Task: estimate the r2SCAN+rVV10 result for BaNiCu (P21/m).
Answer: volume 28.2 Å³/atom